Computed values

periclase (magnesium oxide), gold substituting for magnesium (Au_Mg), charge +2, spin 1/2, about D4h symmetry, nucleus: O with 5 Mg at 2.08 to 2.13 Å and 1 Au at 2.21 Å, 2.21 Å from the atom with the most spin, mean of 2 alike by r2SCAN on HSE06 geometries (remark: in a test radical the isotropic part was over 25% off the all-electron value) → isotropic hyperfine parameter a for ¹⁷O -87.3 MHz, anisotropic part b of the ¹⁷O hyperfine interaction (A∥ = a_iso + 2b) -39.1 MHz
polar orthorhombic hafnium oxide (Pca2_1, #29), strontium–strontium defect pair (Sr_Hf–Sr_Hf), charge -1, spin 1/2, about C1 symmetry, nucleus: O with 1 O at 2.06 Å, 2 Hf at 2.09 to 2.10 Å and 1 Sr at 2.33 Å, with the most spin by DD-PBE0 on HSE06 geometries (remark: the electron may be partly the host's own) → isotropic hyperfine parameter a for ¹⁷O -54.2 MHz, anisotropic part b of the ¹⁷O hyperfine interaction (A∥ = a_iso + 2b) -96.6 MHz, CQ(¹⁷O) -9.83 MHz, atomic spin population (Voronoi partitioning) 0.595 electrons
HfZrO4 (Pc), Al on Hf's site next to Ti on Hf's site, polar orthorhombic phase, Hf and Zr in alternate (001) planes, charge 0, spin 1/2, about C1 symmetry, nucleus: O with 1 Al at 1.87 Å, 1 Zr at 2.25 Å and 1 Ti at 2.71 Å, with the most spin by DD-PBE0 on HSE06 geometries (remark: a lower, rearranged state exists) → isotropic hyperfine parameter a for ¹⁷O -43.6 MHz, anisotropic part b of the ¹⁷O hyperfine interaction (A∥ = a_iso + 2b) -111 MHz, CQ(¹⁷O) -11.7 MHz, atomic spin population (Voronoi partitioning) 0.716 electrons
ZrSiO4 (zirconium silicate) (I4_1/amd, #141), oxygen divacancy (Va_O–Va_O), charge -3, spin 1/2, about C1 symmetry, nucleus: O with 1 Si at 1.71 Å and 2 Zr at 2.12 to 2.20 Å, 3.9 Å from the atom with the most spin by HSE06 → isotropic hyperfine parameter a for ¹⁷O 6.72 MHz, anisotropic part b of the ¹⁷O hyperfine interaction (A∥ = a_iso + 2b) -1.26 MHz, CQ(¹⁷O) -3.17 MHz, ηQ 0.44, atomic spin population (Voronoi partitioning) -0.004 electrons, local s-channel spin population (PAW-sphere projection) -0.001 electrons
monoclinic ZrO2 (P21/c), F on O's site next to Ti on Zr's site, charge -1, spin 1, on the O site with 3 Zr at a mean 2.09 Å, about C1 symmetry, nucleus: O with 3 Zr at 2.12 to 2.20 Å and 1 Ti at 2.29 Å, 2.29 Å from the atom with the most spin by r2SCAN on HSE06 geometries (remark: in a test radical the isotropic part was over 25% off the all-electron value) → isotropic hyperfine parameter a for ¹⁷O 0.52 MHz, anisotropic part b of the ¹⁷O hyperfine interaction (A∥ = a_iso + 2b) 0.54 MHz
bixbyite In2O3 (Ia-3), F on O's site next to Zn on In's site, charge +1, spin 1/2, on the In site with 6 O at a mean 2.19 Å, about C1 symmetry, nucleus: O with 1 Zn at 2.06 Å and 3 In at 2.22 to 2.38 Å, with the most spin by PBEsol on HSE06 geometries → isotropic hyperfine parameter a for ¹⁷O -26.9 MHz, anisotropic part b of the ¹⁷O hyperfine interaction (A∥ = a_iso + 2b) -48.6 MHz, CQ(¹⁷O) -5.94 MHz, atomic spin population (Voronoi partitioning) 0.319 electrons
zircon-type hafnium silicate, lanthanum–lanthanum defect pair (La_Hf–La_Hf), charge -1, spin 1/2, about C2h symmetry, nucleus: O with 1 Si at 1.61 Å and 2 La at 2.33 to 2.38 Å, with the most spin, mean of 2 alike by PBEsol on HSE06 geometries → isotropic hyperfine parameter a for ¹⁷O -9.41 MHz, anisotropic part b of the ¹⁷O hyperfine interaction (A∥ = a_iso + 2b) -28.7 MHz, atomic spin population (Voronoi partitioning) 0.185 electrons
InGaZnO4 (IGZO) (P2/m, #10), tungsten–magnesium defect pair (W_In–Mg_Zn), Ga and Zn ordered in rows, charge +1, spin 1, on the In site with 6 O at a mean 2.19 Å, about C1 symmetry, nucleus: O with 1 W at 2.02 Å, 1 Mg at 2.05 Å and 2 In at 2.20 to 2.26 Å, 2.02 Å from the atom with the most spin by PBEsol on HSE06 geometries (remark: sensitive to the k-mesh) → isotropic hyperfine parameter a for ¹⁷O -6.08 MHz, anisotropic part b of the ¹⁷O hyperfine interaction (A∥ = a_iso + 2b) -2.20 MHz, CQ(¹⁷O) 1.67 MHz, atomic spin population (Voronoi partitioning) 0.046 electrons